Computed values

Calculations on a defect pair of antisite C on the Si sublattice and vanadium incorporated on the Si sublattice in 4H-silicon carbide (4H polytype, charge +1, on the Si site with 4 C at 1.88 to 1.89 Å and the Si site with 4 C at 1.89 to 1.90 Å, atom: V with 4 C at 1.91 to 1.97 Å, part of the defect) with PBEsol ΔSCF on r²SCAN geometries (remark: such values missed their lab check, which had only other elements; less sure, as charge may have moved towards the hole) yield a core-level V 2p binding-energy shift (relative to vanadium (V, which isn't a vacancy) on Si's site at charge +1) of -0.07 eV.